First-principles data

Task: estimate the vdW-DF2 result for Be2Cd3SSe4 (space group Imm2).
Answer: V/N 25 Å³/atom

Task: estimate the DFT (r2SCAN) result for GeSiO4 (space group I-4).
Answer: V/N 15 Å³/atom